DFT results

According to r²SCAN, CsHf₃SnBi₄ [P6/mmm] has an enthalpy of formation of -0.32 eV per atom. At the G0W0@r2SCAN level, zincblende Ge₀.₅Si₀.₅ [F4̄3m] (start: r²SCAN) shows a lowest direct QP gap from one-shot GW starting from r2SCAN of 2.70 eV and an energy difference between the lowest direct and fundamental quasiparticle gaps (G₀W₀, r²SCAN starting point) of 1.45 eV.